First-principles data

diffusion of the pair of substitutional S and a vacancy on Si sites along the (011) twin boundary in MnP-type NiSi
functional: DFT (PBEsol)
remark: not checked against measurements
E$_{seg}$ relative to the same defect in bulk NiSi (negative = bound): -0.30 eV